First-principles data

r²SCAN gives CsRbLi2SiO4 (P-1) an energy of mixing from Rb2Li2SiO4 and Cs2Li2SiO4 in the P-1 structure of -4.038 meV/atom.

PBE0 predicts that CsRb3Li4Si2O8 (P1) (remark: doubtful: it includes the strain energy of another functional's geometry) has an energy of mixing from Rb2Li2SiO4 and Cs2Li2SiO4 in the P-1 structure of -0.179 meV/atom.